Calculated properties

optB86b-vdW predicts that ordered AgAl0.5Ga0.5STe in P1 has an atomic volume of 26 Å^3/atom.
RS-DDH predicts that H2InI3Br2 in P1 has a computed E_g of 4.4 eV.
PET-OMat-S (machine-learned potential) gives AlNi2Rh in P4/mmm a G_H of 70.31 GPa, a Young's modulus E in the Hill approximation of 187.8 GPa, a stiffness matrix element C11 of 237.6 GPa, a stiffness matrix element C12 of 198.8 GPa, a stiffness matrix element C13 of 145.3 GPa and a stiffness matrix element C33 of 261.5 GPa.
DFT-PBEsol gives Au3Bi2CsKNa in R3m a bulk modulus B_0 of 21 GPa.
vdW-DF-cx gives CuInS4Si in I-4 (biaxial ε_∥ = +1%, (001) plane) an atomic volume of 22 Å^3/atom.
DFT-HSE06 predicts that C2PSTa4 in P-6m2 has a computed E_g of 0.0 eV.
DFT-r2SCAN predicts that ordered In0.25Ga0.75P0.75Sb0.25 in R3m (remark: without LO-TO splitting) has a highest-frequency Γ mode without LO–TO splitting of 356 cm-1.
DFT-PBEsol predicts that CuNi2W in P4/mmm has a θ_D from elastic constants of 398.0 K.
HSE03 gives Mg6AgSn in P4/mmm an atomic volume of 22 Å^3/atom.
PBEsol+D3(BJ)+SOC gives CsRbLiInH6 in P3m1 a directionally averaged hole effective mass (harmonic mean) of 0.763 m₀.
DFT-HSE06 predicts that LaCu5F8 in I-4m2 has a computed minimum direct energy gap of 3.078 eV.
PBEsol on HSE06 bands with spin–orbit coupling predicts that SiGe in P-6m2 has a μ_h along c at 300 K of 2050 cm² V⁻¹ s⁻¹.